DFT results

compound & symmetry & theory & result \\
\hline
La2Ni3In5 & Cmc21 & r²SCAN & number of 5d electrons per lanthanum atom in filled states 2.3; occupied La 5d band center relative to the Fermi level -2.33 eV; number of 4f electrons per lanthanum atom in filled states 0.2; occupied La 4f band center relative to the Fermi level -1.37 eV; number of 3d electrons per nickel atom in filled states 8.9; occupied Ni 3d band center relative to the Fermi level -1.56 eV \\
O9 Sc1 Sn2 Sr3 & P3̄m1 & r²SCAN & number of 2p electrons per oxygen atom in filled states 5.1; occupied O 2p band center relative to the Fermi level -1.72 eV \\
Rb₂Be(SO₄)₂·2H₂O & P2₁/c & r²SCAN & number of 4p electrons per rubidium atom in filled states 6.0; Rb 4p-band center vs. VBM (occupied states) -8.24 eV; number of 1s electrons per hydrogen atom in filled states 0.4; H 1s-band center vs. VBM (occupied states) -7.61 eV; number of 3p electrons per sulfur atom in filled states 1.2; S 3p-band center vs. VBM (occupied states) -5.94 eV \\
Mg1 Rh2 Si1 & Fm3̄m & r²SCAN & number of 4d electrons per rhodium atom in filled states 8.6; occupied Rh 4d band center relative to the Fermi level -3.52 eV; number of 3p electrons per silicon atom in filled states 3.0; occupied Si 3p band center relative to the Fermi level -5.15 eV \\